Simulation summary

tetragonal ZnSnP2 (100)/tetragonal ZnSiAs2 (100) heterostructure, lattice match 3 by r2SCAN+rVV10 (remark: not checked against measurements) => valence band offset (ZnSnP2 relative to ZnSiAs2) -0.16 eV, conduction band offset (ZnSnP2 relative to ZnSiAs2) -0.20 eV
cubic ZnSe (110)/tetragonal AlInP2 (112) [zincblende (110)] heterostructure, lattice match 2 by r2SCAN+rVV10 with HSE06 band edges (remark: not checked against measurements) => valence band offset (ZnSe relative to AlInP2) -0.27 eV, conduction band offset (ZnSe relative to AlInP2) -0.12 eV